First-principles data

r2SCAN meta-GGA run on amorphous Ga-Zn-O with Ga:Zn = 2:1, O atom (bonded to 2 Ga and 1 Zn; 3.36 Å from the defect) at an O vacancy (charge 0; the missing O was bonded to 2 Ga and 1 Zn; nearest metals Ga at 1.4 Å, Ga at 1.5 Å, Zn at 2.1 Å, Zn at 3.1 Å and Ga at 3.1 Å) (remark: not checked against measurements; a learned potential made the glass; with the core hole its sign may differ) finished: initial-state O 1s core-level binding energy shift relative to the O average in the defect-free film = 0.29 eV, O 1s binding energy shift in the initial-state approximation, relative to the same atom without the defect = -0.21 eV
r2SCAN meta-GGA run on amorphous In-Ga-Zn oxide (In:Ga:Zn = 2:3:1), O atom (bonded to 2 In and 1 Ga; 3.23 Å from the defect) at an O vacancy (charge +2; the missing O was bonded to 2 In and 2 Ga; nearest metals Ga at 2.1 Å, In at 2.3 Å, Ga at 2.4 Å, In at 2.7 Å and Ga at 3.3 Å) (remark: not checked against measurements; a learned potential made the glass; without the cell's charged background, about 0.2 eV higher per unit of positive charge; with the core hole its sign may differ) finished: initial-state O 1s core-level binding energy shift relative to the O average in the defect-free film = 0.54 eV, O 1s binding energy shift in the initial-state approximation, relative to the same atom without the defect = 0.23 eV
r2SCAN meta-GGA run on amorphous In-Ga-O with In:Ga = 1:1, O atom (bonded to 1 In and 2 Ga; 3.32 Å from the defect) at an O vacancy (charge +2; the missing O was bonded to 2 In and 1 Ga; nearest metals In at 1.9 Å, In at 2.3 Å, Ga at 2.6 Å, Ga at 3.1 Å and In at 3.2 Å) (remark: not checked against measurements; a learned potential made the glass; without the cell's charged background, about 0.2 eV higher per unit of positive charge; with the core hole its sign may differ) finished: initial-state O 1s core-level binding energy shift relative to the O average in the defect-free film = 0.22 eV, O 1s binding energy shift in the initial-state approximation, relative to the same atom without the defect = 0.26 eV
r2SCAN meta-GGA run on a-In–Ga–Zn–O with cation ratio In:Ga:Zn = 1:3:6, O atom (neighbours Ga at 1.90 Å (which has 5 O), Zn at 1.91 Å (3 O), Zn at 2.08 Å (5 O), In at 2.63 Å (7 O); 2.97 Å from the defect) at interstitial H (charge -1; as H on metal; nearest metals Zn at 1.6 Å, Zn at 1.8 Å, Ga at 2.5 Å, Zn at 3.1 Å and In at 3.2 Å) (remark: not checked against measurements; a learned potential made the glass; usually not the lowest form at this charge; without the cell's charged background, about 0.2 eV higher per unit of positive charge; with the core hole its sign may differ) finished: initial-state O 1s core-level binding energy shift relative to the O average in the defect-free film = -0.62 eV, O 1s binding energy shift in the initial-state approximation, relative to the same atom without the defect = -0.24 eV